According to r2SCAN, ordered SrHf0.5Ti0.5O3 (Pmm2) has a cell volume per atom of 13.0 A^3/atom.
According to Stillinger-Weber (force field), Zn2SeTe (P-4m2) has a modulus of rigidity (Hill average) of 31.71 GPa, a VRH-averaged elastic modulus E of 83.39 GPa, a C11 of 126.2 GPa, a C12 of 46.80 GPa, a C13 of 57.49 GPa and a C33 of 101.6 GPa.
At the PBE level, Ca2VNbO6 (P4/mmm) shows a density of states N(E) averaged over approximately E_F ± 0.2 eV of 0.292 states/eV per atom and a maximum spin magnetic moment on a single atom of 1.401 Bohr magnetons.
Experimentally, unstrained GeS (Pnma) has a band gap of 1.6 eV. According to rSCAN, orthorhombic GeS (+3% biaxial strain parallel to (100)) has a calculated E_gap of 1.55 eV.